First-principles data

monoclinic Al₃In₂As₅ in Cm, no. 8, (010) slab, 8.3 Å film | r²SCAN | ionization energy: 5.5 eV
rhombohedral RhCaSb₂ in R3m, no. 160, (112̄0) slab, 4.3 Å film | PBEsol+DMFT | largest lasting moment of a d shell in the paramagnet: 0.093 μB | largest instantaneous moment of a d shell: 1.159 μB | mass enhancement of the quasiparticles: 1.051
W2STe3 in Pm | rev-vdW-DF2 | energy of formation: -0.2 eV/atom
triclinic V₂Se₃ in P1̄, no. 2, (110) slab, 8.0 Å film | r²SCAN (remark: not the ground state; doubtful) | mean distance to the nearest neighbour: 2.437 Å | distance between the film's outermost nuclei: 8.625 Å | shortest distance between two atoms: 2.296 Å
V2Al3 in P4/m | r2SCAN+rVV10+SOC | density of states within about 0.4 eV of the Fermi level: 0.632 states/eV per atom
TiTaO4 in P2/c, (001) surface, 10.0 Å film | HSE06 | ionization energy: 5.1 eV
tetragonal Ga₄Co₅Cr in P4/mmm, no. 123, (110) slab, 4.0 Å film | HSE06 | density of states within about 0.2 eV of the Fermi level: 0.269 states/eV per atom | spin polarisation near the Fermi level: 8.82 % | largest spin moment on one atom: 2.102 μB
tetragonal AuPt in P4/nmm, no. 129, neutral Au vacancy defect, 36-atom cell, Au-rich | r²SCAN | defect formation energy: 0.7 eV
trigonal FeHf₆Ge₂ in P31m, no. 157, neutral antisite Fe on the Ge sublattice, 27-atom cell | PBEsol | density of states within about 0.4 eV of the Fermi level: 0.983 states/eV per atom
orthorhombic Pb₂CaTe₃ in Immm, no. 71, (010) slab, 9.6 Å film | HSE06 | surface energy: 0.3 J/m2
RaSnF6 in R-3, (11-20) surface, 7.6 Å film | HISS+SOC | ionization energy: 11.8 eV
monoclinic CaAsP in Pm, no. 6 | vdW-DF2 (remark: doubtful: the cells may differ in a second way, such as a distortion that only some of them made, so their differences needn't come from the stated change) | energy of mixing from CaAs2 and CaP2 in the P21/m structure: 25.04 meV/atom
trigonal SnZrHf₂Se₈ in P3m1, no. 156 | rVV10 | calculated widest gap near the Fermi level: 0.259 eV | calculated gap between filled and empty levels: 0.259 eV
tetragonal KRbH₂I₄ in I422, no. 97 | vdW-DF-cx | bulk modulus: 12 GPa
Nb5Ga3 in I4/mcm, (101) surface, 9.0 Å film | PBEsol | surface energy: 2.3 J/m2
Zr8C3N2 in C2/m, (110) surface, 5.6 Å film | HSE06 (remark: doubtful: it includes the strain energy of another functional's geometry) | surface energy: 2.2 J/m2
cubic Pt₂ScY in Fm3̄m, no. 225, Hf dopant on a Sc site, 1 in 8 | HSE06 (remark: doubtful: it includes the strain energy of another functional's geometry) | substitution energy: 0.6 eV
CuIrTi₄, (110)-oriented film, about 8 Å thick | vdW-DF | work function: 3.6 eV
tetragonal Sc₄Y₂Ge₃O₂ in I4/mmm, no. 139 | r2SCAN+D3(BJ)-ATM | density of states within about 0.4 eV of the Fermi level: 0.491 states/eV per atom
CdHg4SeS3Te in C222 | r2SCAN+D3(BJ)-ATM (remark: doubtful: it includes the strain energy of another functional's geometry) | energy of formation: -0.3 eV/atom
rhombohedral PdBa₂Se in R3̄m, no. 166, (112̄0) slab, 9.1 Å film | HSE06 | ionization energy: 3.3 eV
Cu3Au-type Pt₃Ti, Rh dopant on a Pt site, 1 in 24 | r²SCAN | lattice constant a: 3.916 Å | mean distance from the doped site to its 12 nearest neighbours: 2.749 Å | change in volume per atom: -0.374 %
HfZr4NbN6 in P3m1, neutral N vacancy (site 1 of 6), 36-atom cell, from the pure elements | r²SCAN | defect formation energy: 3.6 eV
orthorhombic dilithium sulfide in Pnma, no. 62, (010) slab, 7.5 Å film | HISS | calculated band gap: 4.3 eV
orthorhombic germanium(IV) selenide in Fdd2, no. 43, Rh dopant on a Ge site (site 2 of 2), 1 in 12 | r²SCAN | calculated widest gap near the Fermi level: 0.463 eV | calculated gap between filled and empty levels: 0.463 eV; vs expt.: undoped GeSe2 (amorphous): optical gap = 2.2 eV (optical absorption)
tetragonal WZn₂MgN₄ in I4̄2m, no. 121, (100) slab, 7.0 Å film | r²SCAN | ionization energy: 5.9 eV
In4BiTe2 in I41/amd, Sn substituting for Bi, 1 in 4 | MS0 | calculated gap between filled and empty levels: 0.000 eV
monoclinic Al₅Cu₂RuAgNi in Cm, no. 8 | MS-PBEl (remark: doubtful: it includes the strain energy of another functional's geometry) | energy of mixing from NiAg2Cu2Al5 and NiRu2Cu2Al5 in the Cm structure: -4.780 meV/atom
tetragonal Co₂SrPAs in I4mm, no. 107, (100) slab, 3.8 Å film | PBEsol+DMFT | largest lasting moment of a d shell in the paramagnet: 0.584 μB | largest instantaneous moment of a d shell: 1.470 μB | mass enhancement of the quasiparticles: 1.771
ZrCu2In, (110) film, about 9 Å thick, with Ag for the outermost Cu | PBEsol | mean distance to the nearest neighbour: 2.742 Å | height between the outermost atoms: 7.957 Å | distance from a replaced site to the nearest atom of the rest of the film: 2.828 Å
trigonal AlGaInSb₃ in P3m1, no. 156, Si dopant on an Al site (site 2 of 2), 25% Si | PBEsol (remark: doubtful) | net spin moment of the cell: 0.119 μB | largest spin moment on one atom: 0.040 μB
Fe2RhAu in I4/mmm | PET-OMat-S (machine-learned potential) | lowest optical phonon at the zone centre (negative if imaginary): 102.4 cm⁻¹